r2SCAN+rVV10 shifted to the HSE06 gap predicts that Rb2SbBr5 in I4mm has a refractive index in the long-wavelength limit of 1.94, an optical permittivity ε$_{opt}$ of 3.75, a n(589 nm) of 2.02, a birefringence in the long-wavelength limit of 0.180, a birefringence at a wavelength of 589 nm of 0.228 and a reciprocal dispersive power of 14.

r2SCAN+U shifted to the HSE06 gap gives wilhelmkleinite (As$_{2}$Fe$_{2}$H$_{2}$O$_{10}$Zn) a refractive index in the long-wavelength limit of 1.87, an optical permittivity ε$_{opt}$ of 3.50, a n(589 nm) of 1.92, a birefringence in the long-wavelength limit of 0.048, a birefringence at a wavelength of 589 nm of 0.052 and a reciprocal dispersive power of 24. In the lab, As2Fe2H2O10Zn (phase not stated) shows a refractive index of 1.94 (at 589 nm, only one index listed).